First-principles data

According to HSE06 on r2SCAN geometries, a Ga atom (bonded to 4 O; 3.55 Å from the defect) at interstitial H (charge -1; as a hydroxyl; nearest metals In at 2.7 Å, In at 2.7 Å, In at 2.7 Å, In at 2.8 Å and Ga at 3.1 Å) in a-InGaZnO (In:Ga:Zn = 3:1:1) (remark: such values missed their lab check; a learned potential made the glass; metals trap two of the electrons, and in HSE06 such forms are almost never as stable as charge +1; includes a lasting rearrangement of the glass; the sign means little, as η is near 1) has a nuclear quadrupole coupling constant C_Q of ⁷¹Ga of 11.7 MHz.
According to PBEsol ΔSCF on r2SCAN+rVV10 geometries, a C atom (in C6H16NSi; bonded to H, N and 2 C; one of 2 alike) of reacted SiH3(NiPr2) (split into C6H16NSi (on O) and H (on Hf)) on bare monoclinic HfO2(-111) (coverage 0.76 per nm²) (remark: not checked against measurements; other products may be lower) has a core-level C 1s binding-energy shift (relative to C bonded to H, N and 2 C in gaseous SiH3(NiPr2)) of -0.29 eV.
According to DD-PBE0 on HSE06 geometries, Cl on O's site next to Sc on Zr's site in monoclinic ZrO2 (space group P21/c) (charge +1, spin 1/2, on the O site with 3 Zr at a mean 2.09 Å, about C1 symmetry, nucleus: Zr with 7 O at 2.06 to 2.26 Å, 2.26 Å from the atom with the most spin) (remark: this charge is never the stable one) has a ⁹¹Zr quadrupole coupling constant CQ of -27.9 MHz and a net spin within the atom's Voronoi cell of -0.007 electrons.
At the DFT (LDA) level, tetragonal (P42/nmc) Hf0.5Zr0.5O2 with Ba on 6.25% of the cation sites and compensating vacancies on 3.12% of the O sites (clamped to the polar phase's (111) plane at 0% biaxial strain, in its own lowest orientation, one quasi-random Hf15Zr15Ba2O62 cell) (remark: not checked against measurements; the tetragonal cell is distorted, and is tetragonal only on average) shows a pseudocubic lattice parameter, shortest axis of 5.055 angstrom, a median of the three pseudocubic lattice parameters of 5.120 angstrom and a longest pseudocubic lattice constant of 5.138 angstrom.
According to HSE06 ΔSCF on r2SCAN+rVV10 geometries, a surface Ge atom (bonded to 3 Si, and to C of the adsorbate; 0.6 Å below the adsorbate-free surface's top heavy atom) beside intact adsorbed CO2 on bare Si0.5Ge0.5(100), with buckled dimers (p(2×2)) (coverage 0.82 per nm²) (remark: one random arrangement of the alloy; a 3p hole stands in for the 3d one) has a Ge 3d5/2 core ionization energy (relative to the vacuum level of the surface with no adsorbate, calibrated using one experimental peak) of 34.03 eV and a Ge 3d5/2 binding energy shift relative to the substrate peak of 0.09 eV.
At the DFT-r2SCAN level, BN in the cubic F-43m structure with 6.25% of the N atoms replaced by Se (5.3×10²¹ cm⁻³) (periodic dopants in charge state q = 0, undoped lattice parameters from r2SCAN, w/o SOC) (remark: the same calculation in HSE06 missed its lab check) shows a theoretical change in Eg on adding as many electrons to the undoped host in jellium of -0.047 eV, a conductivity effective mass of the undoped host with an equal electron concentration in jellium of 0.478 mₑ and an unscreened plasma energy ħω_p of the undoped host at the same electron density in jellium of 3.91 eV.
At the r2SCAN+rVV10 level, a loss peak (mostly the symmetric C-H stretch of CH3 bonded to O) in the infrared difference spectrum (after less before, reacting groups only, field normal to the surface, 20 cm-1 line width) of the step O-Hf(OMe)3* + H2O → O-Hf(OH)(OMe)2* + MeOH (earlier: Hf(OMe)4 monomer binds at O-H and loses OMe as MeOH) on α-cristobalite SiO2(101) with 4.9 single silanols per nm² (1.6 nm² cell) (remark: not checked against measurements; the product may have lower forms) shows a magnitude of the negative IR difference peak per cell, as the intensity of one line of equal height of 30 km/mol.
At the optB88-vdW//rev-vdW-DF2 level, N2H4 adsorbed on Ru(0001) precovered with 3.1 Me-amd per nm² (1.59 nm² cell, Me-amd: N,N'-dimethylacetamidinate) (remark: the same calculation in rev-vdW-DF2 missed its lab check on clean surfaces; the clean surface's cell may differ in width) shows a ΔΔE_ads vs. clean surface (positive = weaker binding) of 0.95 eV.
At the rev-vdW-DF2 level, the band of the O-H stretch of OH bonded to two Al (the lower in wavenumber of 2 such; 2 modes per cell) at the reacting site before the step O-H* + HfBr4 → O-HfBr3* + HBr on hydroxylated α-Al2O3(0001) with a bridging OH density of 15.3 nm⁻² (slab model with a cell area of 1.4 nm²) shows an average length of the stretching bonds of 0.972 angstrom.
According to G0W0@ωB97X-D3(BJ)//ωB97X-D3(BJ), gaseous AlMe2I (name: iododimethylaluminium) (remark: not checked against measurements) has an electron binding energy of occupied level 2, numbered downward from the highest with degenerate levels taken together of 9.9 eV, an electron binding energy of occupied level 3, numbered downward from the highest with degenerate levels taken together of 10.7 eV, an electron binding energy of occupied level 4, numbered downward from the highest with degenerate levels taken together of 10.8 eV, an electron binding energy of occupied level 5, numbered downward from the highest with degenerate levels taken together of 13.6 eV, an electron binding energy of occupied level 6, numbered downward from the highest with degenerate levels taken together of 14.2 eV and an electron binding energy of occupied level 7, numbered downward from the highest with degenerate levels taken together of 14.4 eV.
According to harmonic transition-state theory on RPBE//rev-vdW-DF2, the reaction SiF4* → SiF3* + F* on Si-terminated Mo3Si(110) precovered with 14.8 Si per nm² (1.35 nm² cell) (remark: the surface itself rearranges; the layer rearranges into a higher form than its reference, and a lower one may exist; an adsorbed state may be short-lived; the layer has a lower arrangement that the search missed) has a log10 kb (s⁻¹ per site, unit coverages) at 300 °C of -3.8.
According to harmonic transition-state theory on RPBE//rev-vdW-DF2, the reaction Rh(CH2CHCH2)(CO)* → Rh(CH2CHCH2)* + CO* on Si-terminated MnP-type RhSi(011) (b < a < c) with 15.2 Si per nm² preadsorbed (periodic surface cell of 1.58 square nanometres) (remark: the surface itself rearranges) has a log10 of the forward rate constant in s⁻¹ at 200 °C of 9.6, a log10 of the forward rate constant in s⁻¹ at 300 °C of 10.2, a log10 of the forward rate constant in s⁻¹ at 400 °C of 10.7 and a log10 kb (s⁻¹ per site, unit coverages) at 300 °C of 13.1.